ordered In0.5Al0.5Sb in P4/mmm, #123; LDA; density of electronic states g(E) within roughly 0.2 eV on either side of the Fermi level 0.619 states/eV per atom
La2RuP in Amm2; HSEsol; density of electronic states g(E) within roughly 0.2 eV on either side of the Fermi level 0.521 states/eV per atom; average electron speed at the Fermi level 4.005 10⁵ m/s
In4N3P in P3m1, #156; AM05; density of electronic states g(E) within roughly 0.2 eV on either side of the Fermi level 0.088 states/eV per atom
Zr2TiSSe5 in Cm, #8, at 2 GPa; LDA; density of electronic states g(E) within roughly 0.2 eV on either side of the Fermi level 0.204 states/eV per atom